DFT results

We ran r2SCAN on HSE06 geometries on a vacancy–H defect pair (V_B–H_i) in boron nitride (space group F-43m) (defect charge 0, total spin 1, approximate point group C3v) and found that its N↑ − N↓ summed over all B atoms is -0.05 electrons, its N↑ − N↓ summed over all H atoms is 0.03 electrons and its N↑ − N↓ summed over all N atoms is 2.02 electrons.